First-principles data

orthorhombic La2CeIn2 (Immm) by PBEsol -> average bond length from Ce to its 9 closest atoms 3.502 angstrom